At the LAK on r2SCAN geometries level, a Ga atom (with a share of the trapped electrons; neighbours O at 1.86, 1.95 and 1.98 Å; nearest metal Ga at 2.45 Å; 1.48 Å from the defect) at an O vacancy (charge 0; the missing O was bonded to 1 In and 2 Ga; nearest metals Ga at 1.4 Å, Ga at 1.5 Å, In at 2.3 Å, In at 3.3 Å and In at 3.7 Å) in amorphous InGaZnO4 quenched at 270 K/ps (remark: such values missed their lab check; a learned potential made the glass; includes a lasting rearrangement of the glass) shows a ⁷¹Ga quadrupole coupling constant (C_Q) of -35.1 MHz and an EFG tensor asymmetry of 0.10.